{"formula": "SrRuPb2O6(001) surface", "sg": "P2_1/c, monoclinic", "case": "film 4.1 angstroms in thickness", "xc": "PBEsol", "mean distance to the nearest neighbour [Å]": 2.006, "distance between the film's outermost nuclei [Å]": 3.455, "shortest distance between two atoms [Å]": 1.753}
{"formula": "HfN", "sg": "P63/mmc", "case": "C substituting for N, 1 in 24", "xc": "HSE06", "density of states within about 0.4 eV of the Fermi level [states/eV per atom]": 0.195}
{"formula": "BaCaZn(110) surface", "sg": "P4/nmm, tetragonal", "case": "film 5.4 angstroms in thickness", "xc": "PBEsol", "work function [eV]": 2.60}
{"formula": "WCo(10-10) surface", "sg": "R-3m, rhombohedral", "case": "film 6.2 angstroms in thickness", "xc": "r2SCAN+rVV10", "magnetic moment [μB/atom]": 0.65}